{"compound": "SiO2 on Si(001)", "system": "Si dangling bond (backed by three Si, a centre of the Pb family) near the interface, 1.0 Å into the Si from interface 1", "method": "HISS", "remark": "one site in one model; the same calculation in HSE06 failed its lab check", "transition level above valence band of Si (0/-1) [eV]": 1.10}